r2SCAN run on Li3OCl (space group Pm-3m) finished: shear modulus G = 44 GPa, E-modulus = 104 GPa
r2SCAN run on NiAs-type ScTe finished: shear modulus G = 37 GPa, E-modulus = 94 GPa